rhombohedral VFeSc2O6 (R3) by HSE06 hybrid DFT -> largest atomic spin magnetic moment 4.148 μB